First-principles data

When Σ3 (111)[1-10] symmetric tilt grain-boundary diffusion of the substitutional W–vacancy pair, vacancy on Ni sites, in CsCl-type NiAl is calculated with r²SCAN (remark: not checked against measurements; a path might leave an antisite behind; a lower path may exist), the barrier height for diffusive migration along [1-10] is 2.70 eV, the barrier height for diffusive migration along [11-2] is 2.70 eV, the lowest-direction migration energy relative to bulk is -0.02 eV and the migration barrier in the easiest direction minus the bulk's, plus the segregation energy is -0.62 eV.

When a C atom (bonded to 3 H and C; one of 6 alike) of intact adsorbed Mo(NtBu)2(NMe2)2 on clean Mo(110) (coverage 0.65 per nm²) is calculated with r²SCAN+rVV10 (remark: at best metastable, as a reacted form is lower), the shortest C–H bond length is 1.09 Å, the maximum C–H bond length is 1.10 Å, the C–C bond length is 1.54 Å and the vertical position with respect to the top non-H surface atom prior to adsorption is 3.6 Å.

When V_O near the interfaces of a ZrO₂/SiO₂ bilayer on Si(001) (3.7 Å into the amorphous ZrO2 from interface 3, the second interface of SiO2 with ZrO2, at a site bonded to 3 Zr, Fermi level at the VBM of Si, against O2 molecules) is calculated with HSE (remark: one site in one model; a lower structure may be missing; not checked against measurements), the formation energy, charge state +2 is 4.90 eV.

We ran RPBE//r²SCAN+rVV10 on the reaction HBr(g) → Br(surface) + 1/2 H2(g) on Br-covered InP(110) at a coverage of 12.2 Br atoms/nm², starting from the clean surface (1.47 nm² cell) (remark: r2SCAN+rVV10 missed its lab check on metals; a rebuilt layer, which a real surface needn't reach) and found that its mean differential reaction energy over the range from zero to this coverage is -0.48 eV.

We ran optB86b-vdW on r²SCAN geometries on potassium diffusing by the vacancy mechanism in orthorhombic Mo₂C (Pbcn, #60) (on Mo's site, paired with a vacancy of Mo, axes a < c < b, rich limits set by the pure elements or spontaneous vacancies, ignoring other compounds) (remark: the same calculation in r2SCAN missed its lab check; diffusion in real samples may be far faster) and found that its activation energy for diffusion including vacancy formation in the molybdenum-rich limit is 4.92 eV and its activation energy for diffusion including vacancy formation in the carbon-rich limit is 4.64 eV.

When a palladium-for-gallium substitution (PdGa) in GaN (charge -1, spin 1, about Cs symmetry, nucleus: Pd with 4 N at 2.14 to 2.16 Å, part of the defect and with the most spin) is calculated with HSE, the atomic spin population (Voronoi partitioning) is 1.206 electrons, the spin-up minus spin-down s occupation in the atom's PAW sphere is -0.001 electrons, the p-orbital spin population in the atom's PAW sphere is 0.030 electrons, the d-orbital spin population in the atom's PAW sphere is 1.065 electrons and the f-electron spin density integrated over the atomic PAW sphere is 0.001 electrons.

We ran r²SCAN+rVV10 on polar orthorhombic (Pca21) HfO2 with Sr on 6.25% of the cation sites and compensating vacancies on 3.12% of the O sites ((111) film at 0% biaxial strain, one quasi-random Hf30Sr2O62 cell, uniform polarization reversal through the tetragonal structure) (remark: the tetragonal structure is distorted) and found that its saddle-point volume per cation site is 33.69 Å^3 and its computed band gap (at the transition state) is 4.15 eV.

When Al(CH₃)₃* + ZrI₄* → Al(CH₃)₃I* + ZrI₃* over Al-terminated ZrAl₃(110) in the D0_23 structure is calculated with harmonic transition-state theory on rev-vdW-DF2 (remark: this method missed its lab check on barriers; an adsorbate has partly split; close to its periodic image, so may depend on the cell's size; the path's real top is probably higher; only an estimate, as no saddle converged), the base-10 logarithm of the per-site reverse rate constant in s⁻¹ at 300 °C and unit coverages is 1.0.